* HfO2:Ti (9.38 cat%) in the monoclinic P21/c phase, stress-free, Hf29Ti3O64 SQS supercell, one configuration: LDA (remark: not checked against measurements) shortest cell edge in the pseudocubic setting 5.021 Å, intermediate pseudocubic lattice constant 5.116 Å, longest pseudocubic axis 5.198 Å
* monoclinic (P21/c) Hf0.5Zr0.5O2 with uncompensated vacancies on 3.12% of the O sites, clamped to the polar phase's (001) plane at 0% biaxial strain, in its own lowest orientation, one quasi-random Hf16Zr16O62 cell: PBEsol (remark: not checked against measurements) shortest cell edge in the pseudocubic setting 5.036 Å, intermediate pseudocubic lattice constant 5.238 Å, longest pseudocubic axis 5.249 Å
* polar orthorhombic (Pca21) Hf0.5Zr0.5O2 with Gd on 6.25% of the cation sites and compensating vacancies on 1.56% of the O sites, clamped to the polar phase's (001) plane at -1% biaxial strain, in its own lowest orientation, one quasi-random Hf15Zr15Gd2O63 cell: r2SCAN (remark: not checked against measurements) shortest cell edge in the pseudocubic setting 5.020 Å, intermediate pseudocubic lattice constant 5.143 Å, longest pseudocubic axis 5.231 Å
* bismuth-doped tetragonal HfO2 (space group P42/nmc) with Bi on 12.5% of its cation sites and compensating vacancies on 3.12% of its O sites, stress-free, Hf28Bi4O62 SQS supercell, one configuration: HSE06 (remark: not checked against measurements; the tetragonal cell is distorted, and is tetragonal only on average) shortest cell edge in the pseudocubic setting 5.124 Å, intermediate pseudocubic lattice constant 5.127 Å, longest pseudocubic axis 5.212 Å